Q: What does r²SCAN give for Cs8 Ge1 S16 Zn11 in P1 (ISPIN = 1)?
A: The density ρ is 4.15 g/cm3 and the cohesive energy per atom is 3.13 eV atom⁻¹.

Task: estimate the r²SCAN result for ordered Ge₀.₁₂₅Si₀.₈₇₅ in P-43m.
Answer: volume per atom 20.4 A^3/atom

Q: What does r²SCAN, averaged at 300 K, over all directions give for Ca1 O2 in Pa-3?
A: The average effective mass of holes is 3.06 mₑ.

Task: estimate the r²SCAN result for Fe2CoSn in Cmcm.
Answer: Wulff-averaged surface energy 1.24 J/m², flatness of the minimum-surface-energy crystal shape 1.02, elongation of the equilibrium crystal habit 1.33, Wulff crystal sphericity 0.91 and formation energy E_f of 5 nm NPs 0.208 eV atom⁻¹

Q: What does r²SCAN+rVV10 give for Au5 Ir1 Rb6 Sb4 in P2/m?
A: The E_f is -0.38 eV atom⁻¹.

Task: estimate the PBEsol+DMFT at 600 K, paramagnetic result for Fe2SiO4 in Pnma (double counting: following, kelvin: 600).
Answer: PM-state E_gap (DMFT) 3.5 eV, largest persistent on-site moment along one axis in the paramagnetic DMFT solution 3.88 Bohr magnetons and largest equal-time local moment ⟨m_z²⟩^(1/2) from dynamical mean-field theory (DMFT) 3.90 Bohr magnetons

Task: estimate the r²SCAN result for B1 C1 Hf1 Ti1 in Cmcm.
Answer: bulk modulus B0 227 GPa

Q: What does r²SCAN+rVV10 give for NiAs-type MgPo?
A: The volume per atom is 28.5 A^3/atom.